{"formula": "GdAsTe", "sg": "Pnma", "xc": "r2SCAN+rVV10", "mean Bader basin volume (Gd) [Å³]": 17.6, "mean Bader basin volume (As) [Å³]": 24.6, "mean Bader basin volume (Te) [Å³]": 34.6}
{"formula": "Zn5Pd4Ta", "sg": "P4/mmm", "xc": "r²SCAN", "reflectance (450 nm) [%]": 50, "reflectance (550 nm) [%]": 61, "reflectance (633 nm) [%]": 63, "reflectance (650 nm) [%]": 64}